Calculated properties

(101) Y3CuZn2 surface (P4/mmm), 6.6 Å thin film by r2SCAN+D3(BJ)-ATM -> electronic DOS in a window of about ±0.2 eV centered on the Fermi energy 0.996 states/eV per atom
(100) CaIrNiP2 surface (I-4m2), 3.9 Å thin film by r2SCAN+rVV10 -> electronic DOS in a window of about ±0.2 eV centered on the Fermi energy 0.652 states/eV per atom
Pt2Cu (R-3m) by r2SCAN meta-GGA -> electronic DOS in a window of about ±0.2 eV centered on the Fermi energy 0.842 states/eV per atom, average electron speed at the Fermi level 5.393 10⁵ m/s
(10-10) Ni6Cu3Sn2Sb surface (P-3m1), 3.6 Å thin film by r2SCAN meta-GGA -> electronic DOS in a window of about ±0.2 eV centered on the Fermi energy 0.622 states/eV per atom
Au2InSn, (100)-oriented film, ~8 Å thick ({11-20} of the parent hexagonal lattice), outermost In replaced by Bi by r2SCAN meta-GGA -> electronic DOS in a window of about ±0.2 eV centered on the Fermi energy 0.373 states/eV per atom
(110) CaPtPdIn surface (F-43m), 9.4 Å thin film by rev-vdW-DF2 -> electronic DOS in a window of about ±0.2 eV centered on the Fermi energy 0.347 states/eV per atom
Rh2ZnIn5 (P42/m), (001) surface, 10.7 Å film by vdW-DF3-opt2 -> electronic DOS in a window of about ±0.2 eV centered on the Fermi energy 0.503 states/eV per atom
(100) LaPtGa3 surface (I4mm), 4.3 Å thin film by r2SCAN+SOC -> electronic DOS in a window of about ±0.2 eV centered on the Fermi energy 0.859 states/eV per atom